Computed values

Formula, Theory, O-H distance in the transition state (breaking bond) [Å], H-I distance in the transition state (forming bond) [Å], Magnitude of the transition state's imaginary frequency (rigid slab) [cm-1], Net Bader charge on the adsorbate in the transition state [e], Zero-point correction to the forward barrier [eV]
surface reaction CH3OH* + I* ⟶ CH3O* + HI* on the Mo(110) slab, rev-vdW-DF2, 1.95, 1.72, 359, -0.67, -0.18